formula & system & functional & remark & share of the named motion in the band [%] \\
\hline
clean Si(001)-2×1 & band of the wag of GeH2 bonded to Ge (one mode per cell) at the reacting site after the step Ge2H6(g) → Ge2H5* + H* (at neighbouring atoms of two dimers in one row (bare Si and bare Si)), 2.4 nm² cell & r2SCAN+rVV10 & the product may have lower forms & 78 \\